DFT-HSE06 gives Mo3 Ni2 V3 (space group R32, no. 155) a volume of 13.4 Å3/atom. DFT-r2SCAN predicts that ordered Cd0.75Zn0.25S0.75Te0.25 (space group Pm, no. 6) has a ΔH_f of -0.77 eV/atom. DFT (LDA) gives Bi2 Mg1 Te4 (space group R-3m, no. 166) a ΔH_f of -0.37 eV/atom. DFT-HSE06 gives Cu2 S4 Ti1 Zn1 (space group I-42m, no. 121) (remark: without LO-TO splitting) a highest optical phonon frequency at Γ of 413 cm^-1. DFT-r2SCAN predicts that Au1 Ge1 Y1 (space group P63mc, no. 186) has a frequency of the lowest Γ-point optical mode (negative values denote imaginary frequencies) of 67.22 cm^-1. HISS gives ordered Mg0.5Zn0.5PbAs2 (space group I-4, no. 82) a computed energy gap of 0.29 eV. r2SCAN+rVV10 gives Ba2BiInS5 (space group Cmc21) a ΔH_f of -1.58 eV/atom. DFT-PBEsol gives Ga2PAs (space group Pmc21) (remark: doubtful) a static dielectric constant κ of 13.5. PET-OMAD-S (machine-learned potential) predicts that As1 B4 P1 Sb2 (space group Amm2, no. 38) has a ΔH_f of 0.15 eV/atom. r2SCAN+D3(BJ) predicts that NaH2I (space group P21/m) (remark: doubtful) has a c-axis length of 9.467 Å. DFT-HSE06 gives As1 La2 Se1 (space group Pmmn, no. 59) a density of states within about 0.2 eV of the Fermi energy of 0.259 states/eV per atom. PET-OMat-S (machine-learned potential) predicts that Al4 Sr1 Y1 (space group I-4m2, no. 119) (remark: without LO-TO splitting) has a highest optical phonon frequency at Γ of 393 cm^-1.